intermetallic Ti2Al (P6_3/mmc, #194)
functional: DFT-r2SCAN
E_f: -0.34 eV atom⁻¹

wurtzite AlN
functional: DFT-HSE06
E_f: -1.51 eV atom⁻¹
experimental value: formation enthalpy -318 kJ/mol (hexagonal, 298 K)

HeNi48N16 (P312, #149), no spin
functional: DFT-r2SCAN
E_f: 0.09 eV atom⁻¹

ordered ZrGe0.5Si1.5 (C222_1, #20)
functional: DFT-r2SCAN
E_f: -0.52 eV atom⁻¹

Rb2LiSbCl6 (Fm-3m, #225)
functional: r2SCAN+rVV10
E_f: -1.80 eV atom⁻¹

ordered ZrSb0.5P0.5 (P6_3/mmc, #194)
functional: DFT-r2SCAN
E_f: -1.29 eV atom⁻¹

TlSbP2S6 (P2_1, #4)
functional: r2SCAN+rVV10
E_f: -0.39 eV atom⁻¹

ThAg2Cd (Fm-3m)
functional: revTPSS
E_f: -0.15 eV atom⁻¹

Zr2CuSi2 (zirconium copper silicide) (C2/m, #12)
functional: r2SCAN+rVV10
E_f: -0.83 eV atom⁻¹

LiErW2O8 (lithium erbium tungsten oxide) (P2/c, #13)
functional: DFT-r2SCAN
E_f: -2.77 eV atom⁻¹

Cu2MgGeTe4 (I-42m, #121)
functional: r2SCAN+rVV10
E_f: -0.31 eV atom⁻¹

Ag16Zn8MoSi7O32 (P1, #1)
functional: DFT-r2SCAN
E_f: -1.54 eV atom⁻¹

intermetallic PdPb2 (I4/mcm, #140)
functional: DFT-r2SCAN
E_f: -0.22 eV atom⁻¹

SrMg3Cd12Te16 (strontium magnesium cadmium telluride) (I-43m, #217)
functional: HSEsol
E_f: -0.68 eV atom⁻¹

CsNiAs (cesium nickel arsenide) (P4/nmm, #129)
functional: r2SCAN+rVV10
E_f: -0.42 eV atom⁻¹

NiAs-type TiS
functional: DFT-r2SCAN
E_f: -1.59 eV atom⁻¹
experimental value: formation enthalpy -63.4 kcal/mol (298 K)